Computed values

When zinc-blende silver bromide ((001) plane strained biaxially by +1.5%) is calculated with DFT (PBE), the theoretical band gap is 1.10 eV. When unstrained AgBr (Fm-3m) is measured, the band gap is 2.71 eV (indirect).
When HfTaC2 (Pm) (+1.5% shear strain between [001] and [010]) is calculated with r2SCAN meta-GGA, the theoretical band gap is 0.00 eV.